CuAuIn2 (Amm2)
functional: DFT (r2SCAN)
interband part of Im ε(ω) at a photon energy of 0.5 eV: 77
interband part of Im ε(ω) at a photon energy of 0.75 eV: 74
interband part of Im ε(ω) at a photon energy of 1 eV: 53
interband part of Im ε(ω) at a photon energy of 1.25 eV: 28
interband part of Im ε(ω) at a photon energy of 1.5 eV: 20
interband part of Im ε(ω) at a photon energy of 2 eV: 20

Ta4NbIr5 (P4/mmm)
functional: DFT (r2SCAN)
interband part of Im ε(ω) at a photon energy of 0.5 eV: 35
interband part of Im ε(ω) at a photon energy of 0.75 eV: 20
interband part of Im ε(ω) at a photon energy of 1 eV: 9.3
interband part of Im ε(ω) at a photon energy of 1.25 eV: 5.7
interband part of Im ε(ω) at a photon energy of 1.5 eV: 5.0
interband part of Im ε(ω) at a photon energy of 2 eV: 15

La2MgRuC (P4/mmm)
functional: DFT (r2SCAN)
interband part of Im ε(ω) at a photon energy of 0.5 eV: 29
interband part of Im ε(ω) at a photon energy of 0.75 eV: 39
interband part of Im ε(ω) at a photon energy of 1 eV: 28
interband part of Im ε(ω) at a photon energy of 1.25 eV: 25
interband part of Im ε(ω) at a photon energy of 1.5 eV: 29
interband part of Im ε(ω) at a photon energy of 2 eV: 15

CaY2Te3 (Immm)
functional: r2SCAN+rVV10
interband part of Im ε(ω) at a photon energy of 3 eV: 2.0
interband part of Im ε(ω) at a photon energy of 5 eV: 7.7

La2Pt4AgSb3 (P-4m2)
functional: DFT (r2SCAN)
interband part of Im ε(ω) at a photon energy of 3 eV: 12
interband part of Im ε(ω) at a photon energy of 5 eV: 7.4

Ca2AgAu3Ge4 (P-4m2)
functional: DFT (r2SCAN)
interband part of Im ε(ω) at a photon energy of 0.5 eV: 80
interband part of Im ε(ω) at a photon energy of 0.75 eV: 39
interband part of Im ε(ω) at a photon energy of 1 eV: 33
interband part of Im ε(ω) at a photon energy of 1.25 eV: 24
interband part of Im ε(ω) at a photon energy of 1.5 eV: 12
interband part of Im ε(ω) at a photon energy of 2 eV: 9.4

ZnAlF6 (R-3)
functional: DFT (r2SCAN)
interband part of Im ε(ω) at a photon energy of 0.5 eV: 16
interband part of Im ε(ω) at a photon energy of 0.75 eV: 12
interband part of Im ε(ω) at a photon energy of 1 eV: 5.3
interband part of Im ε(ω) at a photon energy of 1.25 eV: 3.7
interband part of Im ε(ω) at a photon energy of 1.5 eV: 1.8
interband part of Im ε(ω) at a photon energy of 2 eV: 0.96

Pd3BiAs (Immm)
functional: DFT (r2SCAN)
interband part of Im ε(ω) at a photon energy of 0.5 eV: 114
interband part of Im ε(ω) at a photon energy of 0.75 eV: 66
interband part of Im ε(ω) at a photon energy of 1 eV: 40
interband part of Im ε(ω) at a photon energy of 1.25 eV: 33
interband part of Im ε(ω) at a photon energy of 1.5 eV: 25
interband part of Im ε(ω) at a photon energy of 2 eV: 17

CrMn2CoN (P4/mmm)
functional: DFT (r2SCAN)
interband part of Im ε(ω) at a photon energy of 0.5 eV: 21
interband part of Im ε(ω) at a photon energy of 0.75 eV: 26
interband part of Im ε(ω) at a photon energy of 1 eV: 22
interband part of Im ε(ω) at a photon energy of 1.25 eV: 19
interband part of Im ε(ω) at a photon energy of 1.5 eV: 19
interband part of Im ε(ω) at a photon energy of 2 eV: 18

ordered RhGe0.5Si0.5 (Pmn2_1)
functional: DFT (r2SCAN)
interband part of Im ε(ω) at a photon energy of 0.5 eV: 24
interband part of Im ε(ω) at a photon energy of 0.75 eV: 9.5
interband part of Im ε(ω) at a photon energy of 1 eV: 7.0
interband part of Im ε(ω) at a photon energy of 1.25 eV: 7.9
interband part of Im ε(ω) at a photon energy of 1.5 eV: 8.9
interband part of Im ε(ω) at a photon energy of 2 eV: 16

BaAu2ZnIn (I-4m2)
functional: DFT (r2SCAN)
interband part of Im ε(ω) at a photon energy of 3 eV: 7.5
interband part of Im ε(ω) at a photon energy of 5 eV: 5.4

Hf5Sb (C2/m)
functional: DFT (r2SCAN)
interband part of Im ε(ω) at a photon energy of 3 eV: 16
interband part of Im ε(ω) at a photon energy of 5 eV: 9.5

Y2AuAl (Amm2)
functional: DFT (r2SCAN)
interband part of Im ε(ω) at a photon energy of 0.5 eV: 51
interband part of Im ε(ω) at a photon energy of 0.75 eV: 40
interband part of Im ε(ω) at a photon energy of 1 eV: 36
interband part of Im ε(ω) at a photon energy of 1.25 eV: 32
interband part of Im ε(ω) at a photon energy of 1.5 eV: 22
interband part of Im ε(ω) at a photon energy of 2 eV: 13

TiFeNiIr (Pmmm)
functional: DFT (r2SCAN)
interband part of Im ε(ω) at a photon energy of 0.5 eV: 24
interband part of Im ε(ω) at a photon energy of 0.75 eV: 24
interband part of Im ε(ω) at a photon energy of 1 eV: 22
interband part of Im ε(ω) at a photon energy of 1.25 eV: 24
interband part of Im ε(ω) at a photon energy of 1.5 eV: 32
interband part of Im ε(ω) at a photon energy of 2 eV: 51

TiMoGe (Pmmn)
functional: DFT (r2SCAN)
interband part of Im ε(ω) at a photon energy of 3 eV: 18
interband part of Im ε(ω) at a photon energy of 5 eV: 12

Zr2Ni3Sn2 (R3m)
functional: DFT (r2SCAN)
interband part of Im ε(ω) at a photon energy of 0.5 eV: 28
interband part of Im ε(ω) at a photon energy of 0.75 eV: 29
interband part of Im ε(ω) at a photon energy of 1 eV: 21
interband part of Im ε(ω) at a photon energy of 1.25 eV: 16
interband part of Im ε(ω) at a photon energy of 1.5 eV: 19
interband part of Im ε(ω) at a photon energy of 2 eV: 17

Ca2Y3S6 (C2/m)
functional: DFT (r2SCAN)
interband part of Im ε(ω) at a photon energy of 3 eV: 0.27
interband part of Im ε(ω) at a photon energy of 5 eV: 3.5

Pd3Zn4 (Immm)
functional: DFT (r2SCAN)
interband part of Im ε(ω) at a photon energy of 0.5 eV: 59
interband part of Im ε(ω) at a photon energy of 0.75 eV: 34
interband part of Im ε(ω) at a photon energy of 1 eV: 21
interband part of Im ε(ω) at a photon energy of 1.25 eV: 16
interband part of Im ε(ω) at a photon energy of 1.5 eV: 13
interband part of Im ε(ω) at a photon energy of 2 eV: 11

Pd4Cu5 (I4/mmm)
functional: DFT (r2SCAN)
interband part of Im ε(ω) at a photon energy of 0.5 eV: 45
interband part of Im ε(ω) at a photon energy of 0.75 eV: 31
interband part of Im ε(ω) at a photon energy of 1 eV: 29
interband part of Im ε(ω) at a photon energy of 1.25 eV: 25
interband part of Im ε(ω) at a photon energy of 1.5 eV: 23
interband part of Im ε(ω) at a photon energy of 2 eV: 15

Y3IrAl3Ge2 (P-62m)
functional: DFT (r2SCAN)
interband part of Im ε(ω) at a photon energy of 0.5 eV: 15
interband part of Im ε(ω) at a photon energy of 0.75 eV: 5.3
interband part of Im ε(ω) at a photon energy of 1 eV: 5.8
interband part of Im ε(ω) at a photon energy of 1.25 eV: 13
interband part of Im ε(ω) at a photon energy of 1.5 eV: 18
interband part of Im ε(ω) at a photon energy of 2 eV: 20

Y3Ag4Zn2 (C2/m)
functional: DFT (r2SCAN)
interband part of Im ε(ω) at a photon energy of 3 eV: 6.2
interband part of Im ε(ω) at a photon energy of 5 eV: 5.6

Ca3Ag2In (Cmmm)
functional: DFT (r2SCAN)
interband part of Im ε(ω) at a photon energy of 3 eV: 6.9
interband part of Im ε(ω) at a photon energy of 5 eV: 3.7

Pd12In3Ga (P4/mmm)
functional: DFT (r2SCAN)
interband part of Im ε(ω) at a photon energy of 0.5 eV: 37
interband part of Im ε(ω) at a photon energy of 0.75 eV: 26
interband part of Im ε(ω) at a photon energy of 1 eV: 25
interband part of Im ε(ω) at a photon energy of 1.25 eV: 23
interband part of Im ε(ω) at a photon energy of 1.5 eV: 31
interband part of Im ε(ω) at a photon energy of 2 eV: 29

Y3ScIn4 (P4/mmm)
functional: DFT (r2SCAN)
interband part of Im ε(ω) at a photon energy of 0.5 eV: 26
interband part of Im ε(ω) at a photon energy of 0.75 eV: 35
interband part of Im ε(ω) at a photon energy of 1 eV: 38
interband part of Im ε(ω) at a photon energy of 1.25 eV: 38
interband part of Im ε(ω) at a photon energy of 1.5 eV: 32
interband part of Im ε(ω) at a photon energy of 2 eV: 23